{"formula": "Zr3Au3Zn3Al2Ga", "sg": "P-1", "case": "on the lattice of Ti3Au3Zn3Al2Ga", "xc": "r2SCAN+SOC", "density of states N(E) averaged over approximately EF ± 0.4 eV [states/eV per atom]": 0.412}
{"formula": "InN2Y3", "sg": "P6_3/mmc, hexagonal", "case": "under 8 GPa", "xc": "TM", "density of states N(E) averaged over approximately EF ± 0.4 eV [states/eV per atom]": 0.375}
{"formula": "HgPb4SeTe4", "sg": "I4mm, tetragonal", "xc": "r2SCAN meta-GGA", "atomic volume [Å³/atom]": 32.9}
{"formula": "Co2FePd2", "sg": "I4mm, tetragonal", "xc": "AM05", "density of states N(E) averaged over approximately EF ± 0.2 eV [states/eV per atom]": 0.847, "spin polarization near EF [%]": -59.83, "largest single-site spin moment (m_max) [Bohr magnetons]": 2.773}